Crystal	Space group	Method	Enthalpy of formation [eV per atom]	observed
monoclinic rubidium molybdate	-	r²SCANh	-2.25	formation enthalpy -1493.7 kJ/mol
BaCuInF7	No. 15	r²SCAN	-2.97	-